DFT results

| compound | space group | functional | result | measured |
|---|---|---|---|---|
| TiSi | P213 | DFT (PBE) | D$_{calc}$ 4.10 g/cm3; decomposition energy ΔE$_d$ (compound minus competing phases) 282 meV per atom; cohesive energy per atom 5.41 eV atom⁻¹; D(E$_F$) 0.99 per eV per atom | TiSi (orthorhombic, Pnma): density 4.34 g/cm³ (printed as specific gravity) |
| CsSn$_2$IBr$_4$ | I4/mcm | r²SCAN+rVV10 | D$_{calc}$ 4.65 g/cm3; decomposition energy ΔE$_d$ (compound minus competing phases) 23 meV per atom; cohesive energy per atom 2.98 eV atom⁻¹ | - |
| TlAsS2 | Cc | r²SCAN+rVV10 | D$_{calc}$ 5.43 g/cm3; decomposition energy ΔE$_d$ (compound minus competing phases) 20 meV per atom; cohesive energy per atom 3.20 eV atom⁻¹ | TlAsS2 (lorandite, P21/c): density 5.529 g/cm³ |
| Zr$_3$Sn | Cmcm | DFT (r2SCAN) | D$_{calc}$ 7.29 g/cm3; decomposition energy ΔE$_d$ (compound minus competing phases) 25 meV per atom; cohesive energy per atom 5.48 eV atom⁻¹; D(E$_F$) 0.69 per eV per atom | - |
| rhombohedral lanthanum oxyfluoride | - | DFT (PBEsol) | D$_{calc}$ 6.19 g/cm3 | LaOF (CaF2 type, Fm-3m): density 6 g/cm³ (X-ray density from lattice constants, X-ray diffraction) |
| Cs$_2$IrInH$_6$ | Fm$\bar{3}$m | r²SCAN+rVV10 | D$_{calc}$ 5.96 g/cm3; decomposition energy ΔE$_d$ (compound minus competing phases) 113 meV per atom; cohesive energy per atom 2.84 eV atom⁻¹ | - |
| Ba$_2$N$_3$ | P$\bar{1}$ | DFT (LDA) | D$_{calc}$ 4.92 g/cm3; D(E$_F$) 0.65 per eV per atom | - |
| low-temperature Ru$_2$Ge$_3$ | - | r²SCAN+rVV10 | D$_{calc}$ 9.27 g/cm3; cohesive energy per atom 5.46 eV atom⁻¹ | density 9.23 g/cm³ (orthorhombic) |
| SrAs | P$\bar{6}$m2 | r²SCAN+rVV10 | D$_{calc}$ 4.40 g/cm3; decomposition energy ΔE$_d$ (compound minus competing phases) 31 meV per atom; cohesive energy per atom 3.77 eV atom⁻¹ | - |
| Bi$_3$SBr$_3$ | P2$_1$/m | r²SCAN+rVV10 | D$_{calc}$ 6.28 g/cm3; cohesive energy per atom 2.71 eV atom⁻¹ | - |
| wurtzite-stannite copper zinc silicon selenide | - | DFT (r2SCAN) | D$_{calc}$ 5.27 g/cm3; cohesive energy per atom 3.49 eV atom⁻¹ | density 5.242 g/cm³ (wurtz-stannite, 300 K, X-ray) |
| Sr3MgTiN4 | Pnna | DFT (r2SCAN) | D$_{calc}$ 4.27 g/cm3; decomposition energy ΔE$_d$ (compound minus competing phases) -3 meV per atom; cohesive energy per atom 4.63 eV atom⁻¹ | - |
| BaBi | P6$_3$/mmc | DFT (PBE) | D$_{calc}$ 6.27 g/cm3; decomposition energy ΔE$_d$ (compound minus competing phases) 9 meV per atom; cohesive energy per atom 3.10 eV atom⁻¹; D(E$_F$) 0.41 per eV per atom | - |
| TaFeP | Pnma | DFT (r2SCAN) | D$_{calc}$ 11.92 g/cm3; decomposition energy ΔE$_d$ (compound minus competing phases) -47 meV per atom; cohesive energy per atom 6.07 eV atom⁻¹; D(E$_F$) 0.23 per eV per atom | - |
| Pd$_2$GaSi | Fm$\bar{3}$m | DFT (r2SCAN) | D$_{calc}$ 9.07 g/cm3; decomposition energy ΔE$_d$ (compound minus competing phases) 203 meV per atom; cohesive energy per atom 4.31 eV atom⁻¹; D(E$_F$) 0.29 per eV per atom | - |
| GaSiAsS | P$\bar{6}$m2 | r²SCAN+rVV10 | D$_{calc}$ 3.80 g/cm3; decomposition energy ΔE$_d$ (compound minus competing phases) 70 meV per atom; cohesive energy per atom 3.93 eV atom⁻¹ | - |
| Sc$_2$RuSi$_2$ | C2/m | r²SCAN+rVV10 | D$_{calc}$ 4.82 g/cm3; decomposition energy ΔE$_d$ (compound minus competing phases) 6 meV per atom; cohesive energy per atom 5.89 eV atom⁻¹; D(E$_F$) 0.56 per eV per atom | - |
| RbLiS | P4/nmm | DFT (r2SCAN) | D$_{calc}$ 2.92 g/cm3; decomposition energy ΔE$_d$ (compound minus competing phases) -29 meV per atom; cohesive energy per atom 3.15 eV atom⁻¹ | - |
| Li2(BF4)F | I41/amd | DFT (r2SCAN) | D$_{calc}$ 2.51 g/cm3; decomposition energy ΔE$_d$ (compound minus competing phases) 29 meV per atom; cohesive energy per atom 4.86 eV atom⁻¹ | - |
| HgVO$_3$ | P$\bar{1}$ | r²SCAN+rVV10 | D$_{calc}$ 7.09 g/cm3; cohesive energy per atom 4.76 eV atom⁻¹ | - |
| ordered K$_{2.5}$Li$_{0.5}$Sb | P6$_3$/mmc | DFT (r2SCAN) | D$_{calc}$ 2.27 g/cm3; decomposition energy ΔE$_d$ (compound minus competing phases) 20 meV per atom; cohesive energy per atom 1.94 eV atom⁻¹ | - |
| SnS (tin monosulfide) | P1 | DFT (r2SCAN) | D$_{calc}$ 4.73 g/cm3; cohesive energy per atom 3.59 eV atom⁻¹ | SnS (Pnma): cohesive energy 682 kJ/mol (heats of formation); SnS (orthorhombic, Pnma): density 5.22 g/cm³ (298 K) |
| P$_5$S | Imm2 | DFT (r2SCAN) | D$_{calc}$ 2.10 g/cm3; cohesive energy per atom 3.33 eV atom⁻¹ | - |
| CsSnI$_2$Cl | Pmc2$_1$ | r²SCAN+rVV10 | D$_{calc}$ 4.32 g/cm3; decomposition energy ΔE$_d$ (compound minus competing phases) 23 meV per atom; cohesive energy per atom 2.96 eV atom⁻¹ | - |